DFT results

At the r2SCAN level, Li3MgGe5 (Amm2) shows a width of the hyperbolic range of photon energy of 0.00 eV, a chroma C* of 3, a lightness L* of 93, a redness a* of 0.00, a yellowness b* of 3 and a least plasma energy over polarisations of 3.31 eV.
According to PBEsol, ordered Hf0.75Zr0.25O2 (#111) has a density of 9.51 g/cm³ and an energy above competing phases of 41 meV/atom.
At the r2SCAN level, ZnAl3SiN5 (#8) shows a magnetic moment of 0.00 μB/atom.
According to r2SCAN, SmLu3O6 (Ia-3) has a formation energy of -3.81 eV/atom.
At the r2SCAN+rVV10 with the gap of HSE06, with independent particles level, HgAsO3 (#162) shows a film's extinction coefficient k at 193 nm of 0.63 and a film's refractive index n at 193 nm of 1.84.
According to G0W0@PBEsol, Fe3Zn (#225) has a lifetime of electrons at 2 eV by G0W0 from PBEsol of 2.7 fs, an inelastic mean free path of electrons at 2 eV by G0W0 from PBEsol of 1.0 nm, an inelastic mean free path of electrons at 5 eV by G0W0 from PBEsol of 1.3 nm, a lifetime of holes at 2 eV by G0W0 from PBEsol of 2.7 fs, an inelastic mean free path of holes at 2 eV by G0W0 from PBEsol of 0.5 nm and a ratio of majority to minority electrons' paths at 2 eV by G0W0 from PBEsol of 23.4.
According to r2SCAN, Zr2Nb2CN3 (#99) has a volume of 11.6 Å³/atom.
According to r2SCAN+rVV10, CuSbTe2 (#166) has a formation energy of -0.07 eV/atom.
At the r2SCAN level, CoGa (P-31m) shows a density of 8.83 g/cm³, an energy above competing phases of 33 meV/atom, a cohesive energy of 3.94 eV/atom and a states at Fermi level of 0.43 per eV per atom.
According to r2SCAN, BaLaThAu3Bi4 (#9) has a volume of 28.9 Å³/atom.
According to Boltzmann equation in r2SCAN+U, with Ni's mass set to 24.3, NiO (#225) (temperature: 300, mass of: Ni, mass: 24.3) (remark: without scattering by spins) has a mean lattice thermal conductivity at 300 K by the Boltzmann equation in r2SCAN+U, with one element's mass changed of 79.23 W/(m K), a lattice thermal conductivity in its best direction at 300 K by the Boltzmann equation in r2SCAN+U, with one element's mass changed of 79.23 W/(m K), a lattice thermal conductivity in its worst direction at 300 K by the Boltzmann equation in r2SCAN+U, with one element's mass changed of 79.23 W/(m K), a ratio of the best direction's lattice thermal conductivity to the worst's at 300 K by the Boltzmann equation in r2SCAN+U, with one element's mass changed of 1.00, a mean lattice thermal conductivity with one isotope of each element at 300 K by the Boltzmann equation in r2SCAN+U, with one element's mass changed of 89.61 W/(m K) and a lattice thermal conductivity along a at 300 K by the Boltzmann equation in r2SCAN+U, with one element's mass changed of 79.23 W/(m K).
According to r2SCANh, NaAu3Ga4S8 (#55) has an electronic permittivity of 5.40, a lowest optical vibration at Γ of 25 cm⁻¹ and a highest vibration at Γ, with the longitudinal shift of 405 cm⁻¹.
According to r2SCAN, Ga2MoO6 (P42/mnm) has an electronic permittivity of 5.99, a lowest optical vibration at Γ of 25 cm⁻¹, a highest vibration at Γ, with the longitudinal shift of 842 cm⁻¹ and a mean frequency of the polar vibrations of 48 cm⁻¹.
At the r2SCAN level, the (011) surface of Mg5WC4 (#59) shows a surface energy of 1.47 J/m2.
According to HSE06, SbOSe (#12) has a calculated least direct gap of 1.56 eV and a calculated band gap with spin-orbit coupling of 1.01 eV.
According to r2SCAN, Ca2GaAlO5 (#46) has a formation energy of -2.98 eV/atom.
At the r2SCAN level, CaMn2N2 (P-3m1) shows a largest atomic moment of 3.45 μB, a magnetisation of 0.00 T and a lead of parallel spins over the best other order of -462 meV per magnetic atom.
According to r2SCAN, half-Heusler NbCoSb has a root-mean-square Fermi velocity of 2.21 10⁵ m/s, a plasma frequency along a of 3.02 eV, a plasma frequency along b of 3.02 eV and a plasma frequency along c of 3.02 eV.
At the isotropic Eliashberg theory in r2SCAN level, LiNiPdSb (#129) shows a superconducting temperature by isotropic Eliashberg theory in r2SCAN of 1.2 K.
According to HSE06, SrCrO4 (P21/c) (temperature: 300) has a lattice thermal conductivity in HSE06 at 300 K in the best direction of 1.26 W/(m K), a mean lattice thermal conductivity with one isotope of each element at 300 K by the Boltzmann equation in HSE06 of 1.14 W/(m K), a share of the heat-carrying phonons' scattering that is by four-phonon collisions at 300 K by the Boltzmann equation in HSE06 of 25.7 %, a free path beyond which half of the heat is carried at 300 K by the Boltzmann equation in HSE06 of 4.5 nm, a lattice thermal conductivity along a at 300 K by the Boltzmann equation in HSE06 of 0.98 W/(m K) and a lattice thermal conductivity along b at 300 K by the Boltzmann equation in HSE06 of 1.17 W/(m K).
At the ensemble Monte Carlo (on r2SCAN's valleys corrected by HSE06) level, Mg2GeO4 (#74) (bands: hse06, direction: fastest, kelvin: 300, field: 100, length: 50) shows a mean velocity of electrons over their first 50 nm at 100 kV/cm of 1.08 10⁷ cm/s and an electron mobility along the field by Monte Carlo of 220 cm²/(V s).
According to r2SCAN, the (111) surface of Y6Al2N (Fm-3m) has a work function of 3.56 eV.
According to PBE0, CaCl2 (#225) has an electronic permittivity of 2.86, a lowest optical vibration at Γ of 150 cm⁻¹ and a highest vibration at Γ, with the longitudinal shift of 277 cm⁻¹.
At the r2SCAN level, the (010) surface of MnCoP4 (#18) (non-spin-polarized) shows a surface energy of 1.75 J/m2.
At the r2SCAN level, the (010) surface of Ce3MnC3 (#63) shows a work function of 2.12 eV.
According to PBE0, NaScTi2O6 (P21/m) has a magnetic moment of 0.00 μB/atom.
According to r2SCAN, Ca2LuInSe4 (Cmmm) has a magnetic moment of 0.00 μB/atom.
At the the Bethe-Salpeter equation (on r2SCAN's bands) level, Rb2KCu3P2 (#166) shows a binding energy of the lowest singlet exciton by the Bethe-Salpeter equation of 0.168 eV, a separation of the lowest singlet from the first that isn't dark of 93 meV and a height of the lowest singlet exciton above the lowest triplet of 22.2 meV.
At the AMSET without the carriers' screening of phonons (r2SCAN's bands fitted to HSE06's, with spin-orbit coupling) level, Cu3AgP8 (#1) (temperature: 600, bands: hse06, carriers: holes, doping: 19) shows a share of polar phonons in the pure crystal's scattering of holes at 600 K of 48 %, a rate at which polar phonons scatter holes in the pure crystal at 600 K of 14.1 per ps, a conductivity with 10¹⁹ holes per cm³ at 600 K by AMSET of 111 S/cm and a Seebeck coefficient with 10¹⁹ holes per cm³ at 600 K by AMSET of 457 μV/K.
According to r2SCAN, the (001) surface of BaOs2B2 (#139) has a surface energy of 0.78 J/m2.
According to r2SCAN, KGe2AsTe (#77) has a shear modulus of 18 GPa and a Young's modulus of 45 GPa.
At the HSE06, of the electrons alone, at long wavelengths level, ferroelectric LiNbO3 shows a birefringence of 0.066 and a refractive index of 2.126. In the lab, it shows a size of the birefringence of 0.09 (single crystal, at 589 nm) and a refractive index of 2.2 (average index).